DFT results

1. zinc blende AlN co-doped with 37.5% Mg and 12.5% W on the cation sites, unstressed, disorder represented by a single Al24Mg18W6N48 quasirandom cell: DFT (LDA) (remark: not checked against measurements) energy relative to the wurtzite phase -7.9 meV per formula unit
2. zinc blende GaN co-doped with 4.17% Li and 8.33% Ti on the cation sites, unstressed, disorder represented by a single Ga42Ti4Li2N48 quasirandom cell: DFT-PBEsol (remark: not checked against measurements) energy relative to the wurtzite phase 39.6 meV per formula unit
3. rock salt Al0.67Sc0.33N with C on 4.17% of the anion sites and O on 4.17% of the anion sites, stress-free, one quasi-random Al32Sc16C2N44O2 cell: r2SCAN+rVV10 (remark: this method missed its lab check) energy relative to the wurtzite phase 118.1 meV per formula unit
4. rock salt AlN with Be on 12.5% of the cation sites and Sn on 12.5% of the cation sites, stress-free, one quasi-random Al36Be6Sn6N48 cell: r2SCAN+rVV10 (remark: this method missed its lab check) energy relative to the wurtzite phase 384.2 meV per formula unit
5. zinc blende GaN with Sr on 4.17% of the cation sites and Ge on 4.17% of the cation sites, stress-free, one quasi-random Ga44Sr2Ge2N48 cell: r2SCAN+rVV10 (remark: not checked against measurements) energy relative to the wurtzite phase 32.4 meV per formula unit
6. layered hexagonal Al0.67Sc0.33N (layers constrained to be planar) co-doped with 8.33% Zn on the cation sublattice and 8.33% O on the anion sublattice, unstressed, disorder represented by a single Al28Sc16Zn4N44O4 quasirandom cell: HSE06 on r2SCAN+rVV10 geometries (remark: not checked against measurements) energy relative to the wurtzite phase 86.1 meV per formula unit
7. zinc blende AlN co-doped with 16.7% B and 16.7% Lu on the cation sites, unstressed, disorder represented by a single Al32B8Lu8N48 quasirandom cell: DFT-PBEsol (remark: not checked against measurements) energy relative to the wurtzite phase 56.2 meV per formula unit
8. layered hexagonal AlN alloyed with Mg and V (8.33% and 4.17% of the cation sublattice, respectively), flat layers imposed, unstressed, disorder represented by a single Al42Mg4V2N48 quasirandom cell: DFT-PBEsol (remark: not checked against measurements) energy relative to the wurtzite phase 134.6 meV per formula unit
9. rock-salt GaN doped with 4.17 at.% Dy (cation basis), unstressed, disorder represented by a single Ga46Dy2N48 quasirandom cell: HSE06 on r2SCAN+rVV10 geometries (remark: the same calculation in r2SCAN+rVV10 missed its lab check) energy relative to the wurtzite phase 890.8 meV per formula unit
10. layered hexagonal AlN alloyed with Zn and Sn (12.5% and 12.5% of the cation sublattice, respectively), flat layers imposed, unstressed, disorder represented by a single Al36Zn6Sn6N48 quasirandom cell: HSE06 on r2SCAN+rVV10 geometries (remark: not checked against measurements) energy relative to the wurtzite phase 271.1 meV per formula unit
11. zinc blende Al0.75Sc0.25N co-doped with 8.33% Mg and 8.33% Hf on the cation sites, unstressed, disorder represented by a single Al28Sc12Hf4Mg4N48 quasirandom cell: DFT (r2SCAN) (remark: not checked against measurements) energy relative to the wurtzite phase 119.0 meV per formula unit
12. rock salt AlN with Zn on 25% of the cation sites and Ge on 25% of the cation sites, stress-free, one quasi-random Al24Zn12Ge12N48 cell: HSE06 on r2SCAN+rVV10 geometries (remark: the same calculation in r2SCAN+rVV10 missed its lab check) energy relative to the wurtzite phase 576.9 meV per formula unit